Calculated properties

DFT-HSE06 run on ZrO2 (Pca21), interstitial As (remark: the guest may have taken a host atom's site; this charge state isn't settled) finished: nearest-neighbour As–Zr distance, charge state -3 = 2.48 angstrom